## CaZnAlGeP (P3m1)
the learned potential PET-MAD, at its own relaxed structure and not DFT's results
MLIP-relaxed volume: 20.33 Å^3/atom
energy of formation ΔE_f from a machine-learned interatomic potential: -0.661 eV per atom
MLIP-predicted energy above the convex hull of competing phases: 16 meV/atom